Computed values

Ag3 As1 Se3 (R3c) (-0.75% equibiaxial strain in (0001)) was studied in r2SCAN meta-GGA, where its theoretical bandgap energy equals 0.92 eV.
Within LDA (VWN), BaSrTl4S4 (barium strontium thallium sulfide) (P2/m) is found to have a theoretical bandgap energy of 1.40 eV.
F6 Fe1 Ge2 (P-1) (-2% equibiaxial strain in (001)) was studied in optPBE-vdW, where its theoretical bandgap energy equals 0.29 eV.
Within WC, intermetallic MgIrRhAl (F-43m) (+1% equibiaxial strain in (001)) is found to have a theoretical bandgap energy of 0.00 eV.
intermetallic PuRu (Pm-3m) was studied in AM05 (remark: doubtful), where its theoretical bandgap energy equals 0.00 eV.
Within r2SCAN meta-GGA, intermetallic La3RuSn (Pm-3m) (at p = 4 GPa) is found to have a theoretical bandgap energy of 0.00 eV.
C8H12N4 (P-1) was studied in vdW-DF-cx, where its theoretical bandgap energy equals 2.96 eV.
intermetallic YPt2Sn2 (I4/mmm) was studied in v2-sregTM, where its theoretical bandgap energy equals 0.00 eV.